Relaxed structures from a DFT study of CH2CH2I adsorbed on Ru(0001) precovered with 9.8 CO per nm²

They can include metastable forms and reference structures, such as a clean host or a free molecule. Learned potentials proposed many of the starting structures, and made any amorphous part.

A slab (C12H4IO10Ru64), relaxed in rev-vdW-DF2 with the first 32 atoms held:
91
Lattice="10.8425 0 0 -5.4212 9.3898 0 0 0 22.5" pbc="T T F"
Ru 0 1.565 6
Ru 2.711 1.565 6
Ru 5.421 1.565 6
Ru 8.132 1.565 6
Ru -1.355 3.912 6
Ru 1.355 3.912 6
Ru 4.066 3.912 6
Ru 6.777 3.912 6
Ru -2.711 6.26 6
Ru 0 6.26 6
Ru 2.711 6.26 6
Ru 5.421 6.26 6
Ru -4.066 8.607 6
Ru -1.355 8.607 6
Ru 1.355 8.607 6
Ru 4.066 8.607 6
Ru 1.355 0.783 8.138
Ru 4.066 0.783 8.138
Ru 6.777 0.783 8.138
Ru 9.487 0.783 8.138
Ru 0 3.13 8.138
Ru 2.711 3.13 8.138
Ru 5.421 3.13 8.138
Ru 8.132 3.13 8.138
Ru -1.355 5.477 8.138
Ru 1.355 5.477 8.138
Ru 4.066 5.477 8.138
Ru 6.777 5.477 8.138
Ru -2.711 7.825 8.138
Ru 0 7.825 8.138
Ru 2.711 7.825 8.138
Ru 5.421 7.825 8.138
Ru -0.016 1.571 10.239
Ru 2.728 1.568 10.246
Ru 8.148 1.564 10.236
Ru 1.368 3.898 10.242
Ru 4.078 3.896 10.249
Ru 6.774 3.905 10.232
Ru 5.432 6.265 10.235
Ru -4.063 8.585 10.238
Ru -1.359 8.617 10.241
Ru 5.416 1.575 10.25
Ru -1.352 3.904 10.258
Ru -2.712 6.256 10.258
Ru 0.005 6.255 10.271
Ru 2.713 6.261 10.26
Ru 1.361 8.6 10.261
Ru 4.07 8.605 10.279
Ru 1.338 0.771 12.332
Ru -1.342 5.485 12.293
Ru 1.342 5.483 12.338
Ru -0.003 7.808 12.338
Ru 4.063 0.808 12.428
Ru 6.781 0.793 12.363
Ru 9.481 0.793 12.39
Ru 2.735 3.111 12.418
Ru 5.397 3.117 12.397
Ru 8.165 3.117 12.432
Ru 4.077 5.471 12.364
Ru 6.779 5.511 12.428
Ru 2.683 7.81 12.406
Ru 5.428 7.812 12.39
Ru -0.028 3.121 12.455
Ru -2.732 7.805 12.455
C 4.162 8.647 13.832
C 4.025 2.303 13.944
C 1.375 3.582 13.915
C 6.923 3.992 13.878
C -1.636 8.77 13.923
C -1.336 2.679 13.997
C -3.823 6.91 13.984
C 1.26 0.729 14.255
C 6.8 0.898 14.271
C 4.171 5.427 14.271
I 1.194 6.948 14.566
O 4.117 8.642 15.019
O 4.076 2.344 15.121
O 1.419 3.699 15.089
O 6.816 3.94 15.056
O -1.512 8.744 15.097
O -1.359 2.563 15.168
O -3.945 6.956 15.155
O 1.228 0.713 15.401
O 6.81 0.951 15.42
O 4.217 5.405 15.421
H -1.961 4.959 16.294
C -1.407 5.728 16.836
H -1.878 6.709 16.915
H 0.234 4.477 17.336
C -0.227 5.463 17.406
H 0.31 6.219 17.983

A slab (C12H4IO10Ru64), relaxed in rev-vdW-DF2 with the first 32 atoms held:
91
Lattice="10.8425 0 0 -5.4212 9.3898 0 0 0 22.5" pbc="T T F"
Ru 0 1.565 6
Ru 2.711 1.565 6
Ru 5.421 1.565 6
Ru 8.132 1.565 6
Ru -1.355 3.912 6
Ru 1.355 3.912 6
Ru 4.066 3.912 6
Ru 6.777 3.912 6
Ru -2.711 6.26 6
Ru 0 6.26 6
Ru 2.711 6.26 6
Ru 5.421 6.26 6
Ru -4.066 8.607 6
Ru -1.355 8.607 6
Ru 1.355 8.607 6
Ru 4.066 8.607 6
Ru 1.355 0.783 8.138
Ru 4.066 0.783 8.138
Ru 6.777 0.783 8.138
Ru 9.487 0.783 8.138
Ru 0 3.13 8.138
Ru 2.711 3.13 8.138
Ru 5.421 3.13 8.138
Ru 8.132 3.13 8.138
Ru -1.355 5.477 8.138
Ru 1.355 5.477 8.138
Ru 4.066 5.477 8.138
Ru 6.777 5.477 8.138
Ru -2.711 7.825 8.138
Ru 0 7.825 8.138
Ru 2.711 7.825 8.138
Ru 5.421 7.825 8.138
Ru 0.003 1.542 10.238
Ru 2.707 1.575 10.241
Ru -1.371 3.918 10.239
Ru 1.373 3.915 10.246
Ru 6.793 3.911 10.236
Ru 0.013 6.245 10.242
Ru 2.722 6.243 10.249
Ru 5.419 6.253 10.232
Ru 4.077 8.612 10.235
Ru 5.427 1.558 10.261
Ru 8.136 1.562 10.279
Ru 4.061 3.923 10.25
Ru -2.707 6.252 10.258
Ru -4.068 8.603 10.258
Ru -1.351 8.603 10.271
Ru 1.358 8.608 10.261
Ru 4.063 0.765 12.337
Ru -0.018 3.118 12.333
Ru -2.698 7.832 12.293
Ru -0.014 7.83 12.338
Ru 6.748 0.767 12.406
Ru 9.494 0.77 12.39
Ru 5.426 3.141 12.363
Ru 8.126 3.14 12.39
Ru 2.707 3.155 12.428
Ru 1.38 5.459 12.417
Ru 4.042 5.464 12.397
Ru 6.809 5.465 12.432
Ru 2.721 7.819 12.364
Ru 5.424 7.859 12.428
Ru 1.333 0.762 12.455
Ru -1.383 5.468 12.456
C 8.227 1.604 13.831
C 2.429 1.729 13.923
C 2.671 4.65 13.944
C 0.021 5.929 13.915
C 5.566 6.339 13.878
C -2.692 5.033 13.999
C -5.177 9.257 13.985
C -0.097 3.077 14.255
C 5.446 3.246 14.271
C 2.815 7.775 14.271
I -0.165 9.294 14.567
O 8.182 1.6 15.019
O 2.553 1.703 15.098
O 2.721 4.691 15.121
O 0.066 6.045 15.089
O 5.459 6.287 15.055
O -2.715 4.917 15.17
O -5.3 9.303 15.155
O -0.129 3.06 15.402
O 5.456 3.298 15.42
O 2.861 7.753 15.421
H -3.358 7.334 16.302
C -2.77 8.076 16.846
H -3.203 9.074 16.936
H -1.176 6.757 17.322
C -1.598 7.759 17.405
H -1.026 8.489 17.985

A slab (C12H4IO10Ru64), relaxed in rev-vdW-DF2 with the first 32 atoms held:
91
Lattice="10.8425 0 0 -5.4212 9.3898 0 0 0 22.5" pbc="T T F"
Ru 0 1.565 6
Ru 2.711 1.565 6
Ru 5.421 1.565 6
Ru 8.132 1.565 6
Ru -1.355 3.912 6
Ru 1.355 3.912 6
Ru 4.066 3.912 6
Ru 6.777 3.912 6
Ru -2.711 6.26 6
Ru 0 6.26 6
Ru 2.711 6.26 6
Ru 5.421 6.26 6
Ru -4.066 8.607 6
Ru -1.355 8.607 6
Ru 1.355 8.607 6
Ru 4.066 8.607 6
Ru 1.355 0.783 8.138
Ru 4.066 0.783 8.138
Ru 6.777 0.783 8.138
Ru 9.487 0.783 8.138
Ru 0 3.13 8.138
Ru 2.711 3.13 8.138
Ru 5.421 3.13 8.138
Ru 8.132 3.13 8.138
Ru -1.355 5.477 8.138
Ru 1.355 5.477 8.138
Ru 4.066 5.477 8.138
Ru 6.777 5.477 8.138
Ru -2.711 7.825 8.138
Ru 0 7.825 8.138
Ru 2.711 7.825 8.138
Ru 5.421 7.825 8.138
Ru 5.421 1.543 10.237
Ru 2.715 1.566 10.241
Ru 8.141 1.557 10.242
Ru -1.363 3.924 10.242
Ru 1.364 3.91 10.238
Ru 4.051 3.922 10.241
Ru 6.788 3.914 10.237
Ru 2.711 6.248 10.244
Ru 0.001 6.253 10.237
Ru 1.347 8.604 10.244
Ru 4.075 8.609 10.248
Ru 0.014 1.548 10.261
Ru -2.702 6.252 10.269
Ru 5.422 6.251 10.256
Ru -4.051 8.614 10.291
Ru -1.359 8.605 10.267
Ru 9.472 0.794 12.325
Ru 5.4 3.115 12.329
Ru 5.425 7.853 12.341
Ru 4.066 0.77 12.387
Ru 6.739 0.766 12.421
Ru -0.01 3.122 12.356
Ru 2.697 3.15 12.383
Ru 8.127 3.148 12.413
Ru 4.026 5.443 12.428
Ru -1.389 5.457 12.399
Ru 1.366 5.456 12.416
Ru 6.784 5.454 12.425
Ru -2.707 7.813 12.384
Ru 2.72 7.832 12.362
Ru -0.012 7.852 12.412
Ru 1.296 0.728 12.48
C 2.747 1.619 13.825
C 0.055 6.273 13.843
C 7.976 1.647 13.854
C 8.075 4.585 13.936
C 5.419 5.92 13.896
C 0.165 9.345 13.945
C 2.682 4.787 13.953
H 5.103 8.318 14.102
C -5.155 9.311 14.224
C 0.012 3.121 14.264
C 5.393 3.056 14.254
C 2.745 7.824 14.269
H 10.265 0.595 14.503
O 8.158 1.544 15.023
O 2.829 1.713 15.01
O -0.03 6.252 15.031
O 8.123 4.591 15.117
O 2.677 4.72 15.129
O 5.378 6.081 15.07
O 0.116 9.377 15.124
I -2.693 7.812 15.166
O 5.405 3.034 15.4
O 0.031 3.095 15.415
O 2.779 7.827 15.42
C -4.441 9.029 15.527
H 1.347 0.546 16.016
H 5.786 8.428 16.211

A slab (C12H4IO10Ru64), relaxed in rev-vdW-DF2 with the first 32 atoms held:
91
Lattice="10.8425 0 0 -5.4212 9.3898 0 0 0 22.5" pbc="T T F"
Ru 0 1.565 6
Ru 2.711 1.565 6
Ru 5.421 1.565 6
Ru 8.132 1.565 6
Ru -1.355 3.912 6
Ru 1.355 3.912 6
Ru 4.066 3.912 6
Ru 6.777 3.912 6
Ru -2.711 6.26 6
Ru 0 6.26 6
Ru 2.711 6.26 6
Ru 5.421 6.26 6
Ru -4.066 8.607 6
Ru -1.355 8.607 6
Ru 1.355 8.607 6
Ru 4.066 8.607 6
Ru 1.355 0.783 8.138
Ru 4.066 0.783 8.138
Ru 6.777 0.783 8.138
Ru 9.487 0.783 8.138
Ru 0 3.13 8.138
Ru 2.711 3.13 8.138
Ru 5.421 3.13 8.138
Ru 8.132 3.13 8.138
Ru -1.355 5.477 8.138
Ru 1.355 5.477 8.138
Ru 4.066 5.477 8.138
Ru 6.777 5.477 8.138
Ru -2.711 7.825 8.138
Ru 0 7.825 8.138
Ru 2.711 7.825 8.138
Ru 5.421 7.825 8.138
Ru -0.016 1.571 10.239
Ru 2.728 1.568 10.246
Ru 8.148 1.564 10.236
Ru 1.368 3.897 10.242
Ru 4.078 3.896 10.249
Ru 6.774 3.905 10.232
Ru 5.432 6.265 10.235
Ru -4.063 8.585 10.238
Ru -1.359 8.617 10.241
Ru 5.417 1.575 10.25
Ru -1.352 3.904 10.258
Ru -2.712 6.256 10.258
Ru 0.005 6.255 10.271
Ru 2.713 6.261 10.261
Ru 1.361 8.6 10.261
Ru 4.07 8.604 10.279
Ru 1.337 0.771 12.333
Ru -1.343 5.485 12.293
Ru 1.342 5.483 12.338
Ru -0.004 7.808 12.337
Ru 4.063 0.808 12.427
Ru 6.782 0.793 12.364
Ru 9.481 0.792 12.39
Ru 2.735 3.111 12.417
Ru 5.397 3.117 12.398
Ru 8.165 3.117 12.432
Ru 4.076 5.471 12.364
Ru 6.779 5.511 12.427
Ru 2.682 7.81 12.407
Ru 5.428 7.812 12.39
Ru -0.028 3.121 12.456
Ru -2.732 7.805 12.456
C 4.161 8.646 13.831
C 4.027 2.303 13.944
C 1.377 3.582 13.915
C 6.918 3.989 13.877
C -1.639 8.772 13.924
C -1.337 2.689 13.999
C -3.823 6.91 13.984
C 1.257 0.73 14.255
C 6.801 0.897 14.271
C 4.169 5.427 14.271
I 1.188 6.945 14.568
O 4.116 8.642 15.018
O 4.076 2.343 15.121
O 1.423 3.698 15.089
O 6.811 3.939 15.055
O -1.514 8.747 15.098
O -1.36 2.573 15.17
O -3.946 6.956 15.155
O 1.225 0.714 15.402
O 6.812 0.95 15.42
O 4.214 5.406 15.421
H -2.029 5.013 16.289
C -1.422 5.733 16.841
H -1.827 6.742 16.937
H 0.132 4.366 17.311
C -0.261 5.379 17.401
H 0.329 6.087 17.988

A slab (C12H4IO10Ru64), relaxed in rev-vdW-DF2 with the first 32 atoms held:
91
Lattice="10.8425 0 0 -5.4212 9.3898 0 0 0 22.5" pbc="T T F"
Ru 0 1.565 6
Ru 2.711 1.565 6
Ru 5.421 1.565 6
Ru 8.132 1.565 6
Ru -1.355 3.912 6
Ru 1.355 3.912 6
Ru 4.066 3.912 6
Ru 6.777 3.912 6
Ru -2.711 6.26 6
Ru 0 6.26 6
Ru 2.711 6.26 6
Ru 5.421 6.26 6
Ru -4.066 8.607 6
Ru -1.355 8.607 6
Ru 1.355 8.607 6
Ru 4.066 8.607 6
Ru 1.355 0.783 8.138
Ru 4.066 0.783 8.138
Ru 6.777 0.783 8.138
Ru 9.487 0.783 8.138
Ru 0 3.13 8.138
Ru 2.711 3.13 8.138
Ru 5.421 3.13 8.138
Ru 8.132 3.13 8.138
Ru -1.355 5.477 8.138
Ru 1.355 5.477 8.138
Ru 4.066 5.477 8.138
Ru 6.777 5.477 8.138
Ru -2.711 7.825 8.138
Ru 0 7.825 8.138
Ru 2.711 7.825 8.138
Ru 5.421 7.825 8.138
Ru -0.016 1.571 10.239
Ru 2.728 1.568 10.246
Ru 8.148 1.564 10.236
Ru 1.368 3.898 10.242
Ru 4.078 3.896 10.249
Ru 6.774 3.905 10.232
Ru 5.432 6.265 10.235
Ru -4.063 8.585 10.238
Ru -1.359 8.617 10.241
Ru 5.417 1.575 10.25
Ru -1.352 3.904 10.258
Ru -2.712 6.256 10.258
Ru 0.005 6.255 10.271
Ru 2.713 6.261 10.261
Ru 1.361 8.6 10.261
Ru 4.07 8.604 10.279
Ru 1.337 0.771 12.332
Ru -1.342 5.485 12.293
Ru 1.342 5.483 12.338
Ru -0.003 7.808 12.337
Ru 4.063 0.808 12.428
Ru 6.782 0.793 12.363
Ru 9.481 0.792 12.39
Ru 2.735 3.111 12.417
Ru 5.398 3.117 12.397
Ru 8.165 3.117 12.432
Ru 4.077 5.471 12.364
Ru 6.779 5.511 12.428
Ru 2.682 7.81 12.406
Ru 5.428 7.812 12.39
Ru -0.028 3.121 12.456
Ru -2.733 7.805 12.455
C 4.161 8.647 13.831
C 4.026 2.303 13.944
C 1.376 3.582 13.915
C 6.921 3.991 13.878
C -1.638 8.772 13.923
C -1.337 2.685 13.998
C -3.821 6.909 13.985
C 1.258 0.73 14.255
C 6.801 0.898 14.271
C 4.17 5.427 14.271
I 1.189 6.946 14.568
O 4.116 8.641 15.019
O 4.076 2.343 15.121
O 1.422 3.697 15.089
O 6.814 3.939 15.055
O -1.514 8.746 15.098
O -1.359 2.569 15.17
O -3.944 6.955 15.155
O 1.225 0.713 15.402
O 6.811 0.95 15.42
O 4.216 5.406 15.421
H -2.003 5.001 16.294
C -1.406 5.732 16.844
H -1.823 6.737 16.933
H 0.162 4.384 17.326
C -0.243 5.394 17.41
H 0.337 6.112 17.994
